{"formula": "VWMoMn", "sg": "F-43m, cubic", "case": "Sb_{V}, 1/8 substitution", "xc": "rSCAN", "remark": "doubtful: the moment doesn't fit the electron count, so bands are partly filled on this k-mesh", "total magnetic moment per cell [Bohr magnetons]": 7.111, "largest on-site spin moment [Bohr magnetons]": 2.802}
{"formula": "SnGe2", "sg": "Imma, orthorhombic", "case": "(100) face, 8.4 Å thick hydrogen-passivated film", "xc": "DFT-HSE06", "remark": "doubtful: it includes the strain energy of another functional's geometry", "surface formation energy with respect to the bulk and H2 molecules [J/m^2]": 0.270}
{"formula": "ordered In0.25Al0.75Sb", "sg": "R3m, rhombohedral", "case": "(11-20) face, 8.8 Å slab", "xc": "DFT-HSE06", "⟨d_NN⟩ [Å]": 2.677, "z_max − z_min of the slab's atomic positions [Å]": 7.668, "minimum nearest-neighbour distance [Å]": 2.646}
{"formula": "CsCu3STe", "sg": "Cm, monoclinic", "xc": "DFT-r2SCAN", "theoretical energy gap [eV]": 1.40}
{"formula": "matlockite-type PbFI", "case": "2D sheet, 2L", "xc": "r2SCAN+rVV10", "electron affinity [eV]": 4.26}
{"formula": "LaCrO4", "sg": "P21/c, monoclinic", "xc": "DFT-PBEsol", "electronic density of states near the Fermi level (within about 0.4 eV) [states/eV per atom]": 0.424, "spin polarization near E_F [%]": 97.83, "largest on-site spin moment [Bohr magnetons]": 0.765}
{"formula": "Li6CoO4", "sg": "P42/nmc, tetragonal", "case": "S_{O}, 1/16 substitution", "xc": "PBEsol+DMFT", "largest screened d-shell local moment in the paramagnetic phase [Bohr magnetons]": 2.858, "highest instantaneous on-site magnetic moment of the d electrons [Bohr magnetons]": 2.883}
{"formula": "CrIr", "sg": "Cmmm", "case": "(100) surface, 8.6 Å film", "xc": "DFT-r2SCAN", "remark": "doubtful", "⟨d_NN⟩ [Å]": 2.539, "z_max − z_min of the slab's atomic positions [Å]": 8.487, "minimum nearest-neighbour distance [Å]": 2.503}
{"formula": "Cd3SnS2Te2", "sg": "Pmm2, orthorhombic", "xc": "DFT-PBEsol", "electronic density of states near the Fermi level (within about 0.4 eV) [states/eV per atom]": 0.175}
{"formula": "ZrV2Mn", "sg": "Immm", "xc": "DFT-PBEsol", "electronic density of states near the Fermi level (within about 0.4 eV) [states/eV per atom]": 1.065, "G_VRH [GPa]": 42.15, "E_Hill [GPa]": 117.0, "Hill-averaged Poisson ratio": 0.388, "longitudinal sound speed in the polycrystalline material [km s⁻¹]": 5.661, "v_t (polycrystal) [km s⁻¹]": 2.418}
{"formula": "Na3Ba3As2Bi", "case": "thin film exposing the (10-10) face, thickness ≈ 7 Å, indices referred to the ordered cell, Ca substituted for the outermost Ba", "xc": "HLE17", "electron affinity [eV]": 2.70}
{"formula": "Ag2Cu3", "sg": "I4/mmm, tetragonal", "case": "(101) face, 8.2 Å slab", "xc": "DFT (LDA)", "work function [eV]": 4.71}
{"formula": "MgCdZn6Se8", "sg": "P-4m2, tetragonal", "case": "neutral v_{Zn} (site 1 of 2), simulation box of 32 atoms", "xc": "DFT-PBEsol", "remark": "doubtful: the moment doesn't fit the electron count, so bands are partly filled on this k-mesh", "theoretical largest energy gap near the Fermi level [eV]": 1.237, "theoretical energy of the lowest unoccupied state relative to the highest occupied state [eV]": 0.000}
{"formula": "Sr3Sn5", "sg": "Cmcm, orthorhombic", "xc": "LAK", "remark": "doubtful: it includes the strain energy of another functional's geometry", "E_f [eV/atom]": -0.47}
{"formula": "RuRh4Al5", "sg": "P4/mmm", "case": "(110) surface, 4.2 Å film", "xc": "HSE12", "remark": "doubtful: it includes the strain energy of another functional's geometry", "surface energy γ [J/m^2]": 2.48}
{"formula": "LiAg3Cl4", "sg": "I-42m, tetragonal", "xc": "r2SCAN+D4+SOC", "electron effective mass [m_0]": 0.40}
{"formula": "MoVSeTe3", "sg": "C2/m, monoclinic", "xc": "PBEsol+DMFT", "largest screened d-shell local moment in the paramagnetic phase [Bohr magnetons]": 0.483, "highest instantaneous on-site magnetic moment of the d electrons [Bohr magnetons]": 1.941, "mass enhancement m*/m": 1.347}
{"formula": "Sc2C", "sg": "R-3m, rhombohedral", "case": "neutral v_{Sc}, simulation box of 36 atoms", "xc": "DFT-r2SCAN", "electronic density of states near the Fermi level (within about 0.4 eV) [states/eV per atom]": 0.624}
{"formula": "PtCu2Al", "sg": "F-43m, cubic", "case": "(110) face, 4.2 Å slab", "xc": "MACE-MPA-0 (machine-learned potential)", "surface energy γ [J/m^2]": 1.24}
{"formula": "HfTi3S8", "sg": "R-3m", "xc": "MACE-MPA-0 (machine-learned potential)", "mean atomic volume [Å^3/atom]": 20.9}
{"formula": "AlBNP", "sg": "P3m1, trigonal", "case": "(11-20) face, 7.9 Å slab", "xc": "TPSS", "electron affinity [eV]": 3.30}
{"formula": "SnPtSe4", "sg": "P-3m1, trigonal", "case": "neutral Se_{Pt}, 24-atom cell, μ_i = μ_i(pure element)", "xc": "PET-MAD-S 1.6 (machine-learned potential)", "remark": "doubtful: it includes the strain energy of another functional's geometry", "energy of formation [eV]": 2.44}
{"formula": "Ta2Fe3Co", "sg": "P63/mmc", "xc": "DFT-PBEsol", "mean atomic volume [Å^3/atom]": 12.4}
{"formula": "HfZrCoAs", "case": "thin film exposing the (100) face, ~10 Å thick, indexed on the ordered crystal's axes", "xc": "DFT-PBEsol", "work function [eV]": 4.07}
{"formula": "Sc5Si3", "sg": "I4/mcm, tetragonal", "xc": "DFT-PBEsol", "mean atomic volume [Å^3/atom]": 18.6}
{"formula": "HfZrVS6", "case": "In substituting for V in a sheet, 1 in 4", "xc": "PBEsol+DMFT", "largest screened d-shell local moment in the paramagnetic phase [Bohr magnetons]": 0.803, "highest instantaneous on-site magnetic moment of the d electrons [Bohr magnetons]": 1.775}
{"formula": "Mo4S5SeTe2", "sg": "Pm, monoclinic", "xc": "r2SCAN+D3(BJ)", "theoretical largest energy gap near the Fermi level [eV]": 0.635, "theoretical energy of the lowest unoccupied state relative to the highest occupied state [eV]": 0.635}
{"formula": "Sn2Ge3", "sg": "Cm", "case": "neutral O interstitial, 30-atom cell", "xc": "DFT-PBEsol", "displacement d_max of the most displaced host atom [Å]": 0.481}
{"formula": "Zn2OSe", "sg": "I-42d, tetragonal", "xc": "DFT-PBEsol", "bulk modulus [GPa]": 96}
{"formula": "In4AlSb5", "sg": "I-4", "case": "Cd substituting for Al, 1 in 4", "xc": "vdW-DF2", "theoretical energy of the lowest unoccupied state relative to the highest occupied state [eV]": 0.000}
{"formula": "YSc2InN4", "sg": "P2/m, monoclinic", "xc": "DFT-PBEsol", "mean atomic volume [Å^3/atom]": 12.3}
{"formula": "Si7C", "sg": "Cm, monoclinic", "xc": "WC", "electronic density of states near the Fermi level (within about 0.4 eV) [states/eV per atom]": 0.095}